Computed values

PBEsol on HSE06 bands with spin–orbit coupling run on GaInP2 (space group P3m1), pressurized to 0.5 GPa finished: 300 K electron mobility averaged over x, y and z = 2226 cm2/V·s, basal-plane electron mobility at room temperature = 2460 cm2/V·s, c-axis electron mobility at room temperature = 1758 cm2/V·s, μh (300 K, directional average) = 180.4 cm2/V·s, μh in the basal plane at room temperature = 213.6 cm2/V·s, c-axis μp at room temperature = 114.0 cm2/V·s [measured: Ga0.5In0.5P (alloy, F-43m): electron mobility 3000 cm²/(V s) (2e+15 carriers per cm³, 300 K, undoped, n-type), electron mobility 3000 cm²/(V s) (2e+15 carriers per cm³, 300 K, n-type, undoped), hole mobility 40 cm²/(V s) (1e+18 carriers per cm³, 300 K, p-type, Zn-doped)]
PBEsol run on In3Te2W (space group I4/mmm) finished: calculated electronic band gap = 0.00 eV